{"formula": "BaSrPtAl", "sg": "P3m1", "xc": "r2SCAN+rVV10", "magnetic moment [μB/atom]": 0.00}
{"formula": "SrLaCuO4", "sg": "I4mm", "xc": "DFT-r2SCAN", "magnetic moment [μB/atom]": 0.00}
{"formula": "TiWRu2P2", "sg": "P21/m", "xc": "DFT-r2SCAN", "remark": "the magnetic order is undecided", "magnetic moment [μB/atom]": 0.06}
{"formula": "SrPt", "sg": "P63/mmc", "xc": "DFT-PBE", "magnetic moment [μB/atom]": 0.00}
{"formula": "Ca2TeCl2", "sg": "P-3m1", "xc": "r2SCAN+rVV10", "magnetic moment [μB/atom]": 0.00}
{"formula": "LaZnGa", "sg": "P-6m2", "xc": "DFT-r2SCAN", "magnetic moment [μB/atom]": 0.00}
{"formula": "La3Lu", "sg": "Pm-3m", "xc": "DFT-PBE", "magnetic moment [μB/atom]": 0.00}
{"formula": "Ba2TaSbO6", "sg": "Fm-3m", "xc": "DFT-r2SCAN", "magnetic moment [μB/atom]": 0.00}
{"formula": "Ba4CuGaSi2", "sg": "Cm", "xc": "DFT-r2SCAN", "magnetic moment [μB/atom]": 0.00}
{"formula": "Ba2IrPt2", "sg": "Cmce", "xc": "DFT-PBEsol", "magnetic moment [μB/atom]": 0.00}
{"formula": "ThPtInGe2", "sg": "I4mm", "xc": "r2SCAN+rVV10", "magnetic moment [μB/atom]": 0.00}
{"formula": "YTi6Rh3", "sg": "P4/nmm", "xc": "DFT-r2SCAN", "magnetic moment [μB/atom]": 0.00}
{"formula": "Li2TiMoO6", "sg": "Pnn2", "xc": "r2SCAN+rVV10", "magnetic moment [μB/atom]": 0.00}
{"formula": "BiTaBr6", "sg": "P-6m2", "xc": "optB86b-vdW", "magnetic moment [μB/atom]": 0.00}
{"formula": "cadmium orthosilicate (Cd2SiO4)", "sg": "Fddd", "xc": "DFT-r2SCAN", "magnetic moment [μB/atom]": 0.00}
{"formula": "GeSi7C8", "sg": "Pm", "xc": "DFT-r2SCAN", "magnetic moment [μB/atom]": 0.00}
{"formula": "Tl2Ca3O6", "sg": "C2", "xc": "DFT-r2SCAN", "magnetic moment [μB/atom]": 0.00}
{"formula": "BiSCl", "sg": "P21/m", "xc": "r2SCAN+rVV10", "magnetic moment [μB/atom]": 0.00}
{"formula": "Yb3PtN", "sg": "Pm-3m", "xc": "r2SCAN+rVV10", "magnetic moment [μB/atom]": 0.19}
{"formula": "Li2MgIr", "sg": "F-43m", "xc": "DFT-r2SCAN", "magnetic moment [μB/atom]": 0.00}
{"formula": "Cd3GeSe5", "sg": "C2221", "xc": "r2SCAN+rVV10", "magnetic moment [μB/atom]": 0.00}
{"formula": "monoclinic zinc molybdenum oxide", "xc": "r2SCAN+rVV10", "magnetic moment [μB/atom]": 0.00}
{"formula": "Mo2CCl2", "sg": "R-3m", "xc": "optB86b-vdW", "magnetic moment [μB/atom]": 0.00}
{"formula": "La2NiAl", "sg": "Pm-3m", "xc": "DFT-r2SCAN", "magnetic moment [μB/atom]": 0.00}